* CrBF6 [#2]: r²SCAN+U largest atom-resolved magnetic moment 2.39 Bohr magnetons, μ_0M_s 0.00 T, magnetic energy difference ΔE = E_other − EFM (lowest-energy other order) -10 meV per magnetic atom
* BiRuO4 [Pbcn]: r2SCAN energy gain of the most stable altermagnetic configuration over the lowest non-altermagnetic one -43.1 meV per magnetic atom